First-principles data

With HSE, we obtain for a Si vacancy with added 3 H near the interface of SiO2 on 4H-SiC(11-20) (2.3 Å into the 4H-SiC from interface 1) (remark: one site in one model; the defect moves or rebonds away from this site; not checked against measurements) a binding energy (positive if bound) relative to 3 free H atoms (charge -1 before and after) of 11.89 eV.